Simulation summary

Compound, Symmetry, Theory, Energy of mixing from Hg3Zn3Se2Te4 and Hg3Cd3Se2Te4 in the Pmm2 structure [meV/atom]
Hg6Zn3Cd3Se4Te8, C2, DFT-r2SCAN, -2.133